{"formula": "h-BN", "sg": "P63/mmc", "case": "Al on B's site next to a vacancy of N, at the measured lattice, charge +1, atom: B with 2 N at 1.40 to 1.43 Å, 1.5 Å from the defect", "xc": "HSE06 ΔSCF on r²SCAN geometries", "remark": "such values missed their lab check, which had only other elements", "change in boron 1s binding energy from its perfect-crystal value [eV]": 1.38}